First-principles data

Q: What does r2SCAN+rVV10 give for monoclinic K3CeY2Se6 (potassium cerium yttrium selenide) (C2/m)?
A: The 44 component of the elastic stiffness tensor in Voigt notation is 26.7 GPa, the 55 component of the elastic stiffness tensor in Voigt notation is 26.6 GPa, the 66 component of the elastic stiffness tensor in Voigt notation is 29.8 GPa, the 15 component of the elastic stiffness tensor in Voigt notation is -9.9 GPa, the 25 component of the elastic stiffness tensor in Voigt notation is 9.8 GPa and the 35 component of the elastic stiffness tensor in Voigt notation is 0.0 GPa.